DFT results

formula	space group	case	method	remark	result
Bi₅SbS₄Te₅	P3m1	(0001) plane strained biaxially by +2%, remaining dimensions unchanged	rev-vdW-DF2	-	strain energy 7.118 meV/atom; avg. in-plane stress (+ = tension) 1.841 GPa
Rh₃Zn₂Sb	P3̄m1	-0.8% uniaxial strain parallel to [112̄0]	DFT-r2SCAN	doubtful: the k-mesh, or the interpolation on it, may be too coarse	strain energy -0.538 meV/atom; uniaxial stress (tension positive) 0.924 GPa
pyrochlore yttrium zirconate	-	+2.4% uniaxial strain parallel to [001]	DFT-r2SCAN	-	strain energy 6.011 meV/atom; uniaxial stress (tension positive) 6.353 GPa
NaBrF2	R-3m	-1.2% biaxial strain in the (0001) plane	WC	-	strain energy 0.611 meV/atom; avg. in-plane stress (+ = tension) -0.461 GPa
Hg₃Zn₃SSe₅	P3m1	+3.6% isotropic strain within the (0001) plane	MACE-MPA-0 (machine-learned potential)	-	strain energy 17.53 meV/atom; avg. in-plane stress (+ = tension) 2.816 GPa
ordered Sn₀.₅Ge₀.₂₅Si₀.₂₅	R3̄m	(112̄0) plane strained biaxially by +2.4%, remaining dimensions unchanged	PET-OMat-S (machine-learned potential)	-	strain energy 11.06 meV/atom; avg. in-plane stress (+ = tension) 2.422 GPa
HfCoGe	Pnma	+2.4% isotropic strain within the (001) plane	DFT-r2SCAN	doubtful	strain energy 13.56 meV/atom
BaMgAu	P6̄2m	+1.5% uniaxial strain parallel to [112̄0]	DFT-PBEsol	-	strain energy 0.245 meV/atom; uniaxial stress (tension positive) 0.181 GPa
ordered In₀.₇₅Ga₀.₂₅P₀.₂₅As₀.₇₅	P3m1	+1.5% isotropic strain within the (0001) plane	rMS-RPBEl	-	strain energy 4.619 meV/atom; avg. in-plane stress (+ = tension) 1.743 GPa
UCo₂Ge₂	I4/mmm	(001) plane strained biaxially by +2.4%, remaining dimensions unchanged	DFT-HSE06	doubtful	strain energy 4.948 meV/atom; avg. in-plane stress (+ = tension) 1.699 GPa
hafnium trisulphide (HfS₃)	P2₁/m	-0.5% uniaxial strain parallel to [010]	rev-vdW-DF2	-	strain energy 0.261 meV/atom; uniaxial stress (tension positive) -0.754 GPa
Si5S6	C2/m	+1.6% uniaxial strain along [100]	PET-OMAD-S (machine-learned potential)	-	strain energy 1.023 meV/atom; uniaxial stress (tension positive) 1.181 GPa
YAgSe₂	C2/m	-1.5% isotropic strain within the (100) plane	PET-MAD-S 1.6 (machine-learned potential)	-	strain energy 3.255 meV/atom; avg. in-plane stress (+ = tension) -1.338 GPa
Sc4Ir3	R-3m	-0.5% uniaxial strain along [11-20]	PET-OMat-S (machine-learned potential)	-	strain energy 0.147 meV/atom; uniaxial stress (tension positive) -0.522 GPa
theta-Al2Cu	I4/mcm	-1.2% biaxial strain in the (100) plane	SevenNet-0 (machine-learned potential)	-	strain energy 0.915 meV/atom; avg. in-plane stress (+ = tension) -0.885 GPa
Nb₃VO₈	Pmmm	-0.8% uniaxial strain parallel to [100]	DFT-PBEsol	doubtful	strain energy 0.441 meV/atom; uniaxial stress (tension positive) -1.690 GPa